DFT results

PBEsol (partly with r2SCAN force constants) + T-matrix and Boltzmann transport predicts that Ir replacing C (Ir_C) in 4H-carborundum (P63mc) (4H, C(k) site, q = +1, free-carrier scattering neglected, directionally averaged) (remark: the same calculation in r2SCAN missed its lab check on dopants that give free carriers; the defect's scattering is probably a little low; from a small supercell, whose images affect the defect strongly) has a lattice heat conductivity for 1 × 10¹⁷ defects per cubic centimetre at 300 K of 420 W/m-K, a lattice thermal conductivity at 300 K for a defect concentration of 1 × 10¹⁸ cm⁻³ of 395 W/m-K, a lattice thermal conductivity (LTC) with 1 × 10^19 defects/cm^3 at T = 300 K of 303 W/m-K and a lattice contribution to the thermal conductivity at 300 K with 1 × 10²⁰ defects per cm³ of 127 W/m-K.